an isolated pair of neutral Li and Bi atoms, lowest electronic state found, classical scattering by the repulsive part of the potential, by centre-of-mass energy
functional: scalar-relativistic Hartree-Fock
remark: not checked against measurements
momentum-transport cross section for collisions at 100 eV: 2.54 Å²
momentum-transport cross section for collisions at 300 eV: 1.35 Å²
momentum-transport cross section for collisions at 1000 eV: 0.586 Å²
momentum-transport cross section for collisions at 3000 eV: 0.245 Å²

Sc + Sr system (two neutral atoms in free space), lowest-lying state found, classical elastic scattering, repulsive part of the interaction, vs. relative kinetic energy
functional: scalar-relativistic r2SCAN
remark: not checked against measurements
momentum-transport cross section for collisions at 100 eV: 4.28 Å²
momentum-transport cross section for collisions at 300 eV: 2.54 Å²
momentum-transport cross section for collisions at 1000 eV: 1.28 Å²
momentum-transport cross section for collisions at 3000 eV: 0.615 Å²

Ar + Ba system (two neutral atoms in free space), lowest-lying state found, classical elastic scattering, repulsive part of the interaction, vs. relative kinetic energy
functional: scalar-relativistic PBE0
remark: not checked against measurements
momentum-transport cross section for collisions at 100 eV: 5.17 Å²
momentum-transport cross section for collisions at 300 eV: 2.98 Å²
momentum-transport cross section for collisions at 1000 eV: 1.44 Å²
momentum-transport cross section for collisions at 3000 eV: 0.702 Å²

Ir + Au system (two neutral atoms in free space), lowest-lying state found, classical elastic scattering, repulsive part of the interaction, vs. relative kinetic energy
functional: scalar-relativistic MP2
remark: not checked against measurements; less sure, as one determinant describes the pair poorly
momentum-transport cross section for collisions at 100 eV: 5.62 Å²
momentum-transport cross section for collisions at 300 eV: 3.79 Å²

Kr + Re system (two neutral atoms in free space), lowest-lying state found, classical elastic scattering, repulsive part of the interaction, vs. relative kinetic energy
functional: scalar-relativistic ωB97M-V
remark: not checked against measurements
momentum-transport cross section for collisions at 100 eV: 5.08 Å²
momentum-transport cross section for collisions at 300 eV: 3.24 Å²
momentum-transport cross section for collisions at 1000 eV: 1.82 Å²
momentum-transport cross section for collisions at 3000 eV: 1.00 Å²

an isolated pair of neutral Br and Re atoms, lowest electronic state found, classical scattering by the repulsive part of the potential, by centre-of-mass energy
functional: scalar-relativistic MP2
remark: not checked against measurements
momentum-transport cross section for collisions at 100 eV: 4.89 Å²
momentum-transport cross section for collisions at 300 eV: 3.17 Å²
momentum-transport cross section for collisions at 1000 eV: 1.78 Å²
momentum-transport cross section for collisions at 3000 eV: 0.989 Å²

an isolated pair of neutral Ga atoms, lowest electronic state found, classical scattering by the repulsive part of the potential, by centre-of-mass energy
functional: scalar-relativistic Hartree-Fock
remark: not checked against measurements
momentum-transport cross section for collisions at 100 eV: 3.67 Å²
momentum-transport cross section for collisions at 300 eV: 2.34 Å²
momentum-transport cross section for collisions at 1000 eV: 1.27 Å²
momentum-transport cross section for collisions at 3000 eV: 0.646 Å²

an isolated pair of neutral Ar and Pb atoms, lowest electronic state found, classical scattering by the repulsive part of the potential, by centre-of-mass energy
functional: scalar-relativistic PBE0
remark: not checked against measurements
momentum-transport cross section for collisions at 100 eV: 4.92 Å²
momentum-transport cross section for collisions at 300 eV: 2.95 Å²
momentum-transport cross section for collisions at 1000 eV: 1.57 Å²
momentum-transport cross section for collisions at 3000 eV: 0.802 Å²